Simulation summary

Crystal; Space group; Case; Theory; Remark; Result
one Cs atom on free-standing pristine monolayer 1H-MoS2; -; -; RPBE on r2SCAN+rVV10 geometries; not checked against measurements; energy barrier for passing through the monolayer from the landing site 14.12 eV
In-doped wurtzite AlN with In on 16.7% of cation sites; -; single-domain (0001) epitaxial film, -3% biaxial strain, alloy modeled by one Al40In8N48 SQS; DFT (PBEsol); the same calculation in r2SCAN+rVV10 missed its lab check; piezoelectric charge constant d33,f of a clamped film, perpendicular to the film plane 2.26 pm/V
interstitial Ge in a-SiN:H with 20 at.% H; -; in charge state 0, mean value across supercells; HSE06 on r2SCAN geometries; "not checked against measurements; the glass is a bond-switching model; a lower path may be missing; the guest binds to a flaw of the glass in some cells"; Em for migration 10 Å away from the lowest-energy site 2.94 eV
3C-SiC; F-43m; Pd on Si's site, charge +2, no free-carrier scattering, 1e20 defects/cm³; PBEsol (partly with r2SCAN force constants) + T-matrix and Boltzmann transport; "the same calculation in r2SCAN missed its lab check on dopants that give free carriers; the defect's scattering is probably a little low; may not be converged in the phonon mesh; from a small supercell, whose images affect the defect strongly"; "drop in κ_lat at T = 300 K 61 %; defect-induced thermal resistivity at 300 K 3.3 m K/kW"
gas-phase reaction Fe(acnac)2 → Fe(acnac) + acnac; -; acnac: 4-methylamino-3-penten-2-onato; a collision-limit estimate on PBE0-D3(BJ); "not checked against measurements; a ground state's spin is unsure"; "log10 k∞ (s⁻¹), upper bound, 200 °C -30.4; log10 k∞ (s⁻¹), upper bound, 300 °C -21.5; log10 k∞ (s⁻¹), upper bound, 400 °C -15.3"
β-Si3N4(0001) with mixed OH/NH termination (6.0 and 6.0 groups per nm², respectively); -; reaction O-H* + Ru(acac)2(CO)2 → O-Ru(acac)(CO)2* + Hacac (Ru(acac)2(CO)2 = bis(acetylacetonato)dicarbonylruthenium), surface cell area 1.50 nm², p = 10 Pa; transition-state theory on ωB97M-V//r2SCAN+rVV10; "not checked against measurements; the slab has a lower form"; "Arrhenius-form activation energy for release of the gaseous product from the surface at 250 °C 1.05 eV; log10 of the rate coefficient for desorption of the gaseous product in s⁻¹ at 250 °C 9.3"
doubly H-occupied O vacancy in amorphous Ga2O3; -; average over sites; HSE06 hybrid DFT; "a learned potential made the glass; not checked against measurements"; "lowest activation energy Ea for forming H2 from two metal–hydrogen bonds in one step (charge 0) 1.42 eV; smallest activation energy for an elementary H jump between metal cations, charge state 0 0.87 eV; minimum elementary-step reaction barrier from two metal-coordinated H to one metal-coordinated H plus a hydroxyl (defect charge 0) 1.39 eV"
reaction Ta(N(CH3)2)5(NH2)* → Ta(N(CH3)2)5* + NH2* on N-terminated ε-TaN(10-11); -; -; r2SCAN+rVV10//rev-vdW-DF2; the same calculation in rev-vdW-DF2 missed its lab check; activation energy (Ea) relative to the adsorbed reactant state 0.79 eV
180° ferroelectric domain wall parallel to (010) in the polar orthorhombic (Pca2_1) phase of Hf0.944Si0.056O2; -; no phase flip of the tetragonal pattern, polar layers coincident across the wall, a single random decoration of 216 lattice sites; r2SCAN on r2SCAN+rVV10 geometries; "not checked against measurements; the walls aren't all flat; a lower form on the path isn't counted"; "areal energy density of the domain wall 120 mJ/m²; mean barrier for the wall to move one step, held flat (with oxygen staying in its cation tetrahedron) 58 mJ/m²"
T-phase (P42/nmc) HfO2 (110) film with 6 layers of metal ions and vacuum on both sides; -; planes indexed using lattice constants 3.6, 3.6, 5.2 Å, after adsorption of 2 H2O on each face of the 26 Å² cell; r2SCAN+rVV10; "not checked against measurements; it may have no barrier to the lower form; sensitive to the arrangement of H; only metastable; the k-mesh can miss a band edge"; electron affinity from the bulk CBM, averaged over both surfaces 0.78 eV
MgCp2 adsorbed on Si0.5Ge0.5(100)-(2×1), with one H on each dimer atom; -; 0.82 intact molecules per nm²; RPBE-D3//r2SCAN+rVV10; "not checked against measurements; one random arrangement of the alloy"; adsorption energy E_ads (negative = exothermic) -0.48 eV
N on O's site in amorphous In-Ga-Zn oxide (In:Ga:Zn = 2:1:2); -; at an O site originally bonded to Ga at 1.90 Å, In at 2.04 Å, In at 2.11 Å; HSE06 hybrid DFT; "a learned potential made the glass; not checked against measurements, and a related check on crystals missed; a single hole may be bound too weakly; one site in one model"; "(0/+) donor level below the conduction band 0.67 eV; (-/0) acceptor level below the conduction band 1.22 eV; (0/+) donor level above the valence band 1.57 eV; (-/0) acceptor level above the valence band 1.01 eV"
ScOs2; P63/mmc; -; r2SCAN + SOC; not checked against measurements; "Sharvin conductance per unit area through the (0001) plane 0.808 ×10¹⁵ S/m²; Sharvin conductance per unit area through the (10-10) plane 0.417 ×10¹⁵ S/m²; Sharvin conductance per unit area through the (11-20) plane 0.423 ×10¹⁵ S/m²; Sharvin conductance per unit area through the (10-11) plane 0.588 ×10¹⁵ S/m²; average Sharvin conductance per unit area over all plane orientations 0.609 ×10¹⁵ S/m²"
AlH(hfac) adsorbed on Rh(111); -; hfac: hexafluoroacetylacetonate; rev-vdW-DF2; -; "d(Al_ads–Rh_surf), shortest 2.47 angstrom; d(H_ads–Rh_surf), shortest 1.68 angstrom; d(O_ads–Rh_surf), shortest 2.18 angstrom; d(C_ads–Rh_surf), shortest 2.14 angstrom; intramolecular Al–H bond length of the adsorbed species 1.86 angstrom; longest Al–O bond in the adsorbed species 1.85 angstrom"
loss of one H atom from adsorbed CH3CH2CH2CH2 to the Ir(211) surface, leaving CH3CH2CH2CH* and H*; -; -; rev-vdW-DF2; not checked against measurements; energy of reaction with all species adsorbed separately -0.55 eV
the reactant complex of the gas-phase oxidative addition Ru(CO)4 + HI → RuHI(CO)4; -; singlet; PBE0-D3(BJ)//ωB97X-D3(BJ); not checked against measurements; ΔH(298 K) relative to separated reactants -54.1 kJ/mol
the asymmetric 61.9° grain boundary (1 -5 5)/(-7 -1 1) (Σ17) in L12 Al3Lu; -; -; LAK + Landauer transport; "the same calculation in r2SCAN missed its lab check on pure metals' clean boundaries; may depend on the cell's size"; "Sharvin-corrected specific resistance 1.78 fΩ m²; R̄ (incident from (1 -5 5) grain) 49.9 %; R̄ (incident from (-7 -1 1) grain) 50.4 %; Landauer G/A 0.2818 ×10¹⁵ S/m²"
(0001)-oriented LaF3 surface; -; reaction La(OiPr)* + 2 F* → La vacancy + LaF2(OiPr)(g) at a top La atom (originally bonded to 9 F), lateral cell area of 1.33 nm²; rev-vdW-DF2//r2SCAN+rVV10; not checked against measurements; energy change on desorption of the etch product 5.56 eV
Al1 N1; P6_3mc; ordered alloy with scandium at a site fraction x = 1/6 on the aluminum sublattice, wurtzite, charge-neutral Al5ScN6 supercell, space group P31m, uniaxial tension along [0001], other stress components relaxed; r2SCAN meta-GGA; -; "transverse strain perpendicular to the loading direction and to [2-1-10] at 1% tensile strain -0.2 %; transverse strain perpendicular to the loading direction and to [2-1-10] at 2.5% tensile strain -0.6 %; transverse strain perpendicular to the loading direction and to [2-1-10] at 5% tensile strain -1.0 %; transverse strain perpendicular to the loading direction and to [2-1-10] at 7.5% tensile strain -1.4 %; transverse strain perpendicular to the loading direction and to [2-1-10] at 10% tensile strain -1.7 %; transverse strain perpendicular to the loading direction and to [2-1-10] at 12.5% tensile strain -2.0 %"
asymmetric 73° grain boundary (4 -1 -3)/(-2 1 15) in D023 Al3Zr; -; -; LAK + Landauer transport; the same calculation in r2SCAN missed its lab check on pure metals' clean boundaries; "Sharvin-corrected specific resistance 2.89 fΩ m²; R̄ (incident from (4 -1 -3) grain) 57.8 %; R̄ (incident from (-2 1 15) grain) 47.1 %; Landauer G/A 0.1817 ×10¹⁵ S/m²"
gas-phase F-loss channel [WF(OH)]⁺ → [W(OH)]⁺ + F; -; -; ωB97M-V//ωB97X-D3(BJ); not checked against measurements; ΔE of dissociation at 0 K 6.03 eV
Si-Si bond cleavage in Si(SiH3)(OH)F-SiH3 (a cluster model of silicon) by OH⁻ in aqueous solution; -; associative pathway, 3 additional explicit waters, etchant concentration 1 mol/L; ωB97M-V/C-PCM//B3LYP-D4; this method missed its lab check; Gibbs energy ΔG of the post-reactive complex relative to the reactants at infinite separation (25 °C) -140.6 kJ/mol
gas-phase reaction e + VS → S⁺ + V + 2e; -; -; r2SCAN-D4//ωB97X-D3(BJ); "not checked against measurements; a ground state's spin is unsure"; thermodynamic threshold (T = 0 K) 15.52 eV
tetragonal Si1 Zr2; I4/mcm; zirconium self-interstitial (Zr_i), non-split, open-site interstitial, lowest E_f of those found; r2SCAN meta-GGA; -; defect relaxation volume (96-site supercell) 25.5 Å3
gas-phase dissociative electron attachment e⁻ + ScCl2(OEt) → ScCl(OEt)⁻ + Cl; -; -; ωB97M-V//ωB97X-D3(BJ); not checked against measurements; thermodynamic threshold (T = 0 K) 4.23 eV
wurtzite GaN(0001) sandwiched between short-circuited B-terminated TiB2(0001) electrodes; -; 8 cation planes thick, AlB2-type TiB2 strained to fit the film, abrupt single-domain model, at the interface that the polarization points toward; r2SCAN+rVV10; "not checked against measurements; the electrode is strained by up to 5.2%"; "density of atomic contacts across the interface between film-side Ga and electrode-side B 11.4 per nm²; smallest interatomic separation between film-side Ga and electrode-side B 2.19 angstrom; avg. contact length, film Ga to electrode B 2.19 angstrom"
Ge (Fd-3m) with Ga on 1.85% of the Ge sites (8.1×10²⁰ cm⁻³); -; periodic array of neutral dopants, at the undoped r2SCAN lattice, no spin-orbit coupling, conduction band edge taken at L; TASK on r2SCAN geometries; the same calculation in HSE06 missed its lab check; "optical band gap widening (undoped host, same hole concentration, jellium background) 0.745 eV; conductivity effective mass of the undoped host with an equal hole concentration in jellium 0.275 m₀; unscreened intraband plasma energy ħω_p of the undoped host cell charged with an equal number of holes in jellium 2.02 eV"
aqueous scission of the germanium–silicon bond in Ge(SiH3)(OH)2-SiH3 (a molecular model for SiGe) by HF in the presence of H3O⁺; -; associative reaction path, 1 M etchant as a preformed complex, 3 added explicit waters; ωB97M-V/SMD//B3LYP-D4; "this method missed its lab check; ωB97M-V's barriers for Ge and SiGe are far above those from measured etch rates"; "gas-phase electronic energy component of the Gibbs free energy of activation at 25 °C 254.0 kJ/mol; continuum solvation correction ΔΔG_solv to the free-energy barrier at 25 °C -94.1 kJ/mol; ZPE correction to the activation free energy at 25 °C -2.9 kJ/mol; thermal enthalpy component of the free energy barrier at 25 °C -4.7 kJ/mol; entropic contribution (−TΔS‡) to the Gibbs free energy of activation at 25 °C 9.5 kJ/mol"
amorphous In-Ga oxide (In:Ga = 1:5); -; "Ga atom (neighbours O at 1.92, 1.98, 1.99 and 2.02 Å; H at 1.61 Å; nearest metal Ga at 2.90 Å; 1.61 Å from the defect) at an O vacancy holding one H (charge -1; as H on metal; the missing O was bonded to 3 Ga; nearest metals Ga at 1.9 Å, Ga at 2.0 Å, Ga at 2.6 Å, Ga at 3.2 Å and Ga at 3.4 Å)"; HSE06 on r2SCAN geometries; "such values missed their lab check; a learned potential made the glass; metals trap two of the electrons, and in HSE06 such forms are almost never as stable as charge +1; the sign means little, as η is near 1"; "gallium-71 quadrupolar coupling C_Q 23.2 MHz; asymmetry parameter η of the electric field gradient tensor 0.94"
fourth transition state in the aqueous cleavage of the Si-N bond of Si(NHSiH3)2(OH)-NHSiH3 (a cluster model of silicon nitride) by water (helped by ethylenediamine); -; "3 further explicit waters, etchant at 1 mol/L, associative path; at this point: Si-N breaks"; ωB97M-V/SMD//B3LYP-D4; -; "Si(central)–N(leaving) Wiberg index 0.21; intrinsic atomic orbital (IAO) charge on the Si center 1.77 e; IAO charge on the leaving N -0.97 e"
C54 TiSi2; -; substitutional palladium impurity at the titanium site (PdTi); DFT (PBEsol); not checked against measurements; "change in defect formation energy at -1.5% volumetric strain under hydrostatic deformation -14 meV; change in defect formation energy at +1.5% volumetric strain under hydrostatic deformation 11 meV; ΔEf at -2% biaxial strain in the (001) plane -98 meV; ΔEf at +2% biaxial strain in the (001) plane 0 meV; change in defect formation energy at -1% strain under uniaxial stress along [100] -35 meV; change in defect formation energy at +1% strain under uniaxial stress along [100] 25 meV"
gas-phase dissociation IrCp(CO)(SMe2) → Ir(CO)(SMe2) + Cp; -; -; B2GP-PLYP-D3(BJ)//ωB97X-D3(BJ); not checked against measurements; D_0 3.82 eV